Q: What does scalar-relativistic MP2 give for a single gas-phase pair of neutral H and F atoms (lowest state found, E(AB) − E(A) − E(B)) (remark: not checked against measurements)?
A: The pair interaction energy at an interatomic distance of 0.6 Å is 1.421 eV, the pair interaction energy at an interatomic distance of 0.7 Å is -3.595 eV and the pair interaction energy at an interatomic distance of 0.8 Å is -5.632 eV.

Q: What does r2SCAN meta-GGA give for N(i) in molybdenum (Im-3m, #229) (ground-state site, N–Mo coordination number 6, nitrogen uptake from NH3 with H2 evolution) (remark: this method missed its lab check on heats of solution)?
A: The energy of solution ΔE_sol (ZPE not included) is 1.57 eV and the ZPE-corrected solution energy is 1.15 eV.

Task: estimate the r2SCAN ΔSCF on HSE06 geometries result for an O atom (bonded to 2 Si at 1.63 Å with an angle of 131°; 4.9 Å from the defect's centre; 5.5 Å into the amorphous SiO2 from the interface) at an O vacancy (charge 0; 3.0 Å into the amorphous SiO2 from the interface) in a stack of amorphous SiO2 on amorphous InGaZnO4 (remark: atoms' shifts narrowly missed their lab check; one small model of the interface).
Answer: change in the same atom's O 1s binding energy on introducing the defect -0.04 eV

Task: estimate the transition-state theory on HSE06-D3(BJ)//r2SCAN+rVV10 result for the reaction C2H5* → C2H4 + H* at a full inhibitor layer of iodoethane (bound by EtI → C2H5* + I*; 1.7 per nm²) on a-HfO2 slab with 6.7 surface OH per nm² (lateral cell area: 1.19 nm²) (remark: r2SCAN+rVV10 missed its lab check on layers' densities and losses; one patch of a glass that a learned potential made).
Answer: Arrhenius Ea of the forward reaction at 250 °C 2.14 eV, log10 k_fwd (k_fwd in s⁻¹) at 250 °C -7.6, log10 of the backward rate constant (s⁻¹) at 250 °C 1.3, Arrhenius activation energy for product desorption into the gas phase at 250 °C 0.45 eV and common logarithm of k_des in s⁻¹ for the volatile product at 250 °C 10.8

Q: What does r2SCAN + Kubo-Greenwood on PBEsol geometries give for randomly distributed substitutional Al on Mo sites in dimolybdenum nitride (I41/amd, #141) (concentration 5% on the molybdenum sublattice, 3.1 per 100 sites overall, frozen ions, orientationally averaged) (remark: not checked against measurements; the perfect host distorts too; even the perfect host changes shape in PBEsol, so it may not keep this structure)?
A: The residual resistivity ρ0 is 72.8 μΩ-cm and the residual resistivity per unit defect concentration is 23 μΩ cm per % of sites.

Task: estimate the LAK + Boltzmann transport with a constant mean free path result for BaSi (Cmcm) (r2SCAN structure, axes c < a < b) (remark: the same calculation in r2SCAN missed its lab check; the mean Hall coefficient's sign depends on the scattering that is assumed; so anisotropic that a polycrystal's value can lie far from the mean).
Answer: ordinary low-field Hall coefficient RH for B ∥ a at 295 K (negative for electrons) -50.6 ×10⁻¹⁰ m³/C, 295 K ordinary Hall coeff. (low field, B along b, − for electrons, + for holes) 108 ×10⁻¹⁰ m³/C, low-field ordinary RH (295 K, H ∥ c) -68.7 ×10⁻¹⁰ m³/C and orientation-averaged normal Hall coefficient at 295 K (low field, negative for n-type conduction) -3.86 ×10⁻¹⁰ m³/C

Task: estimate the r2SCAN meta-GGA result for an extra Si atom in amorphous Cu50Ta50 (relaxed from the largest voids, mean over sites) (remark: not checked against measurements; a learned potential made the glass).
Answer: incorporation energy with respect to bulk Si -0.70 eV

Task: estimate the r2SCAN ΔSCF on r2SCAN+rVV10 geometries result for an O atom (in C2F3O2; bonded to C, and to Si of the surface; one of 2 alike) of reacted CF3COOH (split into C2F3O2 (on Si) and H (on Si)) on bare Si(100), with buckled dimers (p(2×2)) (coverage 0.85 per nm²) (remark: not checked against measurements; other products may be lower).
Answer: O 1s XPS chemical shift referenced to the O atom bonded to C in the free CF3COOH molecule -3.17 eV, O 1s initial-state shift vs. C-bound O in CF3COOH(g) -0.04 eV and final-state contribution to the O 1s core-level shift relative to O bonded to C in gas-phase CF3COOH -3.13 eV

Task: estimate the PBE0-D3(BJ) on r2SCAN+rVV10 geometries result for the reaction Al-O + NH3 → Al-NH2 + H-O of one molecule with one Al-O bond in amorphous-phase Zr2Al2O7 (at one 1.85 Å bond chosen for a low-energy saddle point, where the Al under attack has 5 O neighbours and the leaving O has 1 Al and 3 Zr, its other bonds lying at 91°, 101° and 110° to this one) (remark: a learned potential made the glass).
Answer: theoretical HOMO–LUMO gap at Γ of the initial molecule-free cell 5.81 eV and theoretical HOMO–LUMO gap of the reactant-complex cell at Γ 5.84 eV

Task: estimate the HSE06 hybrid DFT result for Co on Ga's site in wurtzite GaN (P63mc) (charge -1, spin 3/2, about C3v symmetry, nucleus: Ga with 4 N at 1.91 to 1.97 Å, 3.17 Å from the atom with the most spin, mean of 3 alike) (remark: the isotropic part lacks core polarization).
Answer: gallium-69 contact hyperfine constant 3.25 MHz and ⁶⁹Ga anisotropic hyperfine parameter b (A∥ = a + 2b) 0.62 MHz

Task: estimate the rev-vdW-DF2 on r2SCAN+rVV10 geometries result for single Ta atom on freestanding 1H-WSe2 monolayer with two adjacent Se vacancies in the top Se layer (remark: not checked against measurements; from below, a trap on the path costs more to leave; assumes that the spin changes freely; this method shows no barrier at that structure).
Answer: ΔE‡ for upward passage through the sheet, relative to the landing site on the lower face -0.06 eV

Task: estimate the HSE06 on r2SCAN geometries result for an O atom (bonded to 3 In and 1 Ga; 2.59 Å from the defect) at an O vacancy holding two H (charge +2; as one H on metal and a hydroxyl; the missing O was bonded to 2 In and 1 Ga; nearest metals Ga at 1.9 Å, In at 2.3 Å, In at 2.3 Å, Ga at 3.6 Å and In at 3.7 Å) in amorphous InGaO_x (In/Ga = 1/1) (remark: such values missed their lab check; a learned potential made the glass).
Answer: ¹⁷O C_Q -2.18 MHz

Task: estimate the RPBE//rev-vdW-DF2 result for the reaction Rh(C2H4)2Cp(g) + 18 HCOOH(g) → Rh(s) + 27 CO(g) + 31/2 H2(g) + 9 H2O(g) (remark: this method missed its lab check, putting depositions too far uphill).
Answer: electronic reaction energy ΔEr 23.59 eV, free energy of reaction, ΔGr, at 200 °C and a partial pressure of 1 bar for each gas -2.86 eV, free energy of reaction, ΔGr, at 300 °C and a partial pressure of 1 bar for each gas -7.42 eV and free energy of reaction, ΔGr, at 400 °C and a partial pressure of 1 bar for each gas -11.98 eV

Q: What does r2SCAN ΔSCF give for C(Si)-O(i) in low quartz (silicon(IV) oxide) (charge 0, atom: C with 4 O at 1.38 to 1.41 Å, part of the defect) (remark: such values missed their lab check)?
A: The C 1s core-level binding energy shift relative to substitutional C on the Si site in charge state 0 is -0.53 eV, the initial-state term of ΔEB(C 1s) (reference: C on the Si site, defect charge 0) is -0.44 eV and the core-hole screening contribution to the C 1s binding-energy shift with respect to substitutional C_Si with charge 0 is -0.09 eV.

Q: What does r2SCAN+rVV10 give for a gain peak (mostly the symmetric N-H stretch of hydrogen-bonded NH2 bonded to Si) in the infrared difference spectrum (after less before, reacting groups only, field normal to the surface, 20 cm-1 line width) of the step N-MoF5* + N2H4 → N-MoF4(NHNH2)* + HF (earlier: MoF6 binds at N-H and loses F as HF; one surface proton had also moved) on β-Si3N4(0001) covered with NH2 (6.0 nm⁻²) and NH (6.0 nm⁻²) (lateral cell size 1.5 nm²) (remark: such values missed their lab check in r2SCAN+rVV10; the product may have lower forms)?
A: The harmonic vibrational frequency is 3456 cm-1.

Q: What does HISS give for Au(i) in α-aluminum(III) oxide (R-3c, #167) (total magnetization (μB): 1 for q = +2, 0 for q = +1) (remark: the same atoms are lower as another defect; it has rearranged away from the named sites; such barriers missed their lab check, and real ones can be far lower)?
A: The Marcus hole-capture barrier, q = +1 is 0.57 eV.